Computed values

Formula  Symmetry  Case  Method  Remark  Result
V6AlSn  Pm-3  -  r²SCAN+rVV10  -  mean density of states in a window of roughly ±0.2 eV centred on EF 1.704 states/eV per atom
Mo2NiRh  Pmm2  -  AM05  -  mean density of states in a window of roughly ±0.2 eV centred on EF 0.758 states/eV per atom; average electron speed at the Fermi level 4.003 10⁵ m/s
Cr3N2  R-3m  -  r²SCAN+rVV10  -  mean density of states in a window of roughly ±0.2 eV centred on EF 0.689 states/eV per atom; spin polarization near the Fermi level 63.30 %; maximum atom-resolved spin moment 2.451 μB
Cu2HgGeSTe2Se  Cm  on the lattice of Cu2HgSiSTe2Se  r2SCAN meta-GGA  -  mean density of states in a window of roughly ±0.2 eV centred on EF 0.057 states/eV per atom
Fe5Ga  Cmmm  +1.6% biaxial strain in the (001) plane  HSE06 hybrid DFT  -  mean density of states in a window of roughly ±0.2 eV centred on EF 0.284 states/eV per atom; spin polarization near the Fermi level -25.82 %; maximum atom-resolved spin moment 3.086 μB; energy difference ΔE with respect to the unstrained lattice 3.342 meV per atom; mean in-plane stress σ∥ (positive = tensile) 2.581 GPa
Ba2V2Se2OF2  I4/mmm  -0.75% uniaxial strain along [100]  DFT (PBEsol)  not the ground state; doubtful: two programs disagree under PBEsol  mean density of states in a window of roughly ±0.2 eV centred on EF 0.388 states/eV per atom; spin polarization near the Fermi level -12.38 %; maximum atom-resolved spin moment 1.578 μB; energy difference ΔE with respect to the unstrained lattice -25.13 meV per atom; tension-positive uniaxial stress -2.097 GPa
ZnHf4InC2  P-6m2  -  r2SCAN meta-GGA  -  mean density of states in a window of roughly ±0.2 eV centred on EF 0.460 states/eV per atom
Mo6IrAl  Pm-3  -  DFT-LDA  doubtful  mean density of states in a window of roughly ±0.2 eV centred on EF 1.021 states/eV per atom
LuAgZn2  Fm-3m  -  r2SCAN meta-GGA  -  mean density of states in a window of roughly ±0.2 eV centred on EF 0.331 states/eV per atom; average electron speed at the Fermi level 7.365 10⁵ m/s; Drude ħω_p (rms average over x, y and z) 5.362 eV; orientation-averaged ρλ product 13.52 10⁻¹⁶ Ω m²
AuSeH  P-1  -  HSE06 hybrid DFT  -  mean density of states in a window of roughly ±0.2 eV centred on EF 0.033 states/eV per atom
LiSnP  P63mc  -  r2SCAN meta-GGA  -  mean density of states in a window of roughly ±0.2 eV centred on EF 0.275 states/eV per atom
RhPtCuAl  Pmmm  -  SCAN  -  mean density of states in a window of roughly ±0.2 eV centred on EF 0.442 states/eV per atom; average electron speed at the Fermi level 3.582 10⁵ m/s
MgVPb  P4/nmm  at 4 GPa  r2SCAN meta-GGA  -  mean density of states in a window of roughly ±0.2 eV centred on EF 0.586 states/eV per atom
Sc2RhPt  P4/mmm  -  HSE06 hybrid DFT  -  mean density of states in a window of roughly ±0.2 eV centred on EF 0.342 states/eV per atom; average electron speed at the Fermi level 7.891 10⁵ m/s
Al4N3P  P3m1  at 12 GPa  r2SCAN meta-GGA  -  mean density of states in a window of roughly ±0.2 eV centred on EF 0.040 states/eV per atom
CaPtZn2  P4/mmm  -  BLYP  -  mean density of states in a window of roughly ±0.2 eV centred on EF 0.395 states/eV per atom; Drude ħω_p (rms average over x, y and z) 6.360 eV; ωp (basal plane) 6.436 eV; c-axis unscreened plasma energy 6.206 eV; orientation-averaged ρλ product 11.12 10⁻¹⁶ Ω m²; product of resistivity and electron mean free path in the ab plane 11.23 10⁻¹⁶ Ω m²
BaCa  P63/mmc  on the lattice of BaSr  DFT (PBEsol)  -  mean density of states in a window of roughly ±0.2 eV centred on EF 1.397 states/eV per atom; average electron speed at the Fermi level 2.305 10⁵ m/s; Drude ħω_p (rms average over x, y and z) 2.163 eV; ωp (basal plane) 2.162 eV; c-axis unscreened plasma energy 2.164 eV; orientation-averaged ρλ product 31.44 10⁻¹⁶ Ω m²
TiNbN  P4/nmm  -  optB86b-vdW  -  mean density of states in a window of roughly ±0.2 eV centred on EF 0.529 states/eV per atom
MoCu2Al  P63/mmc  -  r²SCAN+D3(BJ)-ATM  -  mean density of states in a window of roughly ±0.2 eV centred on EF 0.549 states/eV per atom; spin polarization near the Fermi level 49.47 %; maximum atom-resolved spin moment 1.086 μB
Nb4N5  I4/m  +1.5% uniaxial strain along [100]  HSE06 hybrid DFT  -  mean density of states in a window of roughly ±0.2 eV centred on EF 0.160 states/eV per atom; energy difference ΔE with respect to the unstrained lattice 3.872 meV per atom; tension-positive uniaxial stress 7.329 GPa
CdBi4Sb4Se  R3m  on the lattice of CdIn4Sb4Se  DFT (PBEsol)  -  mean density of states in a window of roughly ±0.2 eV centred on EF 0.540 states/eV per atom
Lu3YO  Pm-3m  at 0.5 GPa  DFT (PBEsol)  -  mean density of states in a window of roughly ±0.2 eV centred on EF 1.133 states/eV per atom
Nb3Fe  Fm-3m  on the lattice of Nb3Ru  AM05+SOC  -  mean density of states in a window of roughly ±0.2 eV centred on EF 0.762 states/eV per atom; maximum atom-resolved spin moment 0.009 μB
Fe2Co3Ge  P-3m1  -  vdW-DF-cx  -  mean density of states in a window of roughly ±0.2 eV centred on EF 1.014 states/eV per atom; spin polarization near the Fermi level -64.52 %; maximum atom-resolved spin moment 2.764 μB
molybdenum phosphide  Fm-3m  -  MS1  -  mean density of states in a window of roughly ±0.2 eV centred on EF 1.196 states/eV per atom; average electron speed at the Fermi level 4.016 10⁵ m/s; energy relative to the WC-type phase 753.0 meV per atom
C15 TaV2  Fd-3m  -  optB88-vdW  -  mean density of states in a window of roughly ±0.2 eV centred on EF 1.453 states/eV per atom
TiWSe2Te2  P-6m2  -  r2SCAN meta-GGA  -  mean density of states in a window of roughly ±0.2 eV centred on EF 0.291 states/eV per atom
Pd4Zn2AgSn  P4/mmm  -  r²SCAN+SOC  -  mean density of states in a window of roughly ±0.2 eV centred on EF 0.388 states/eV per atom
Cu3Co4Ge2  P-3m1  -  DFT-LDA  -  mean density of states in a window of roughly ±0.2 eV centred on EF 0.891 states/eV per atom; spin polarization near the Fermi level -46.27 %; maximum atom-resolved spin moment 0.642 μB
nickel disulfide  P-3m1  -  rVV10  -  mean density of states in a window of roughly ±0.2 eV centred on EF 0.458 states/eV per atom; average electron speed at the Fermi level 3.798 10⁵ m/s
SnNbS3Se  P3m1  -  MS-PBEl  -  mean density of states in a window of roughly ±0.2 eV centred on EF 0.399 states/eV per atom
LaCoIrGe2  I-4m2  -  vdW-DF2  -  mean density of states in a window of roughly ±0.2 eV centred on EF 0.817 states/eV per atom